Comparing methods with experiment: density

Ag2HgI4 (I-4): calculated: r²SCAN+rVV10 6.03 g/cm³; DFT-PBE 5.47 g/cm³; DFT-r2SCAN 5.74 g/cm³; DFT-PBEsol 6.111 g/cm³; r²SCAN+D4 5.92 g/cm³ | measured: 6.02 g/cm³; 6.1 g/cm³ (tetragonal)
PbZrF6 (Cmme): calculated: DFT-PBE 5.82 g/cm³; DFT-r2SCAN 6.07 g/cm³; PBE0 5.99 g/cm³; DFT-HSE06 5.978 g/cm³; r²SCAN+rVV10 6.19 g/cm³ | measured: 5.9 g/cm³
Ag2GeS3 (Cmc21): calculated: HSEsol 4.91 g/cm³; DFT-PBEsol 4.932 g/cm³; DFT-PBE 4.629 g/cm³; DFT-HSE06 4.69 g/cm³; DFT-r2SCAN 4.76 g/cm³ | measured: 4.828 g/cm³ (orthorhombic, calculated from lattice parameters, X-ray)
Pr4As3 (I-43d): calculated: DFT-r2SCAN 6.95 g/cm³; r²SCAN+rVV10 7.03 g/cm³ | measured: 7.196 g/cm³ (anti-Th3P4 type, X-ray diffraction)